1. interstitial H near the HfO2/GaN(0001) interface, 2.4 Å into the GaN from interface 2, the N face, (000-1), of GaN against HfO2, bonded to 1 N at charge +1, bonded to 3 Ga at charge -1: HSE06 hybrid DFT (remark: one site in one model; one charge is only metastable; its depth differs with its charge; this method missed its lab check) energy of the +1/0 transition level relative to the valence-band edge of GaN 5.54 eV, E_CBM(GaN) − ε(+1/0) -2.33 eV, Fermi level above the amorphous HfO2 VBM at which charge states +1 and 0 have equal formation energy 6.20 eV, E_CBM(a-HfO2) − ε(+1/0) -0.65 eV, energy of the +1/-1 transition level relative to the valence-band edge of GaN 3.51 eV, E_CBM(GaN) − ε(+1/-1) -0.29 eV
2. an N vacancy with added 2 H near the interface of Al2O3 on GaN(0001), 4.1 Å into the GaN from interface 1, the Ga face, (0001), of GaN against Al2O3: TASK (remark: one site in one model; the same calculation in HSE06 missed its lab check) energy of the +3/+1 transition level relative to the valence-band edge of GaN 0.34 eV, energy of the +1/-1 transition level relative to the valence-band edge of GaN 2.78 eV